Computed values

Task: estimate the r²SCAN + spin-orbit coupling result for C<sub>4</sub>H<sub>9</sub>NO<sub>2</sub>S [P-1].
Answer: valence-band spin-splitting energy 0.00 meV, VB spin-splitting coefficient α 0.00 eV Å, spin splitting Δ<sub>CB</sub> 0.00 meV and CB spin-splitting coefficient α 0.00 eV Å

Q: What does r²SCAN+U give for vanadium(IV) oxide [P-1]?
A: The largest sphere-integrated spin magnetisation is 1.42 μ_B.

Task: estimate the r²SCAN+rVV10 result for C<sub>14</sub>H<sub>15</sub>BrN<sub>2</sub>O<sub>4</sub> [P2<sub>1</sub>].
Answer: V<sub>zz</sub>(Br) 72.7 ×10²¹ V/m², η of the EFG at Br 0.08, size of the Br NMR quadrupolar coupling C<sub>Q</sub> 543 MHz and highest NQR transition frequency for Br 272 MHz

Task: estimate the DFT-r2SCAN result for YTiNbO<sub>6</sub> [P-31c].
Answer: 2p orbital population per O atom (occupied states) 4.9 and occupied O 2p band center relative to the valence band maximum -1.93 eV